DFT results

| crystal | space group | theory | net magnetic moment μ [μB per atom] |
|---|---|---|---|
| Zn₂P₂Se₆ (zinc phosphorus triselenide) | C2/m | HSE06+D3 | 0.00 |